* HfWS4 (P-4m2): DFT-PBEsol theoretical band gap 0.00 eV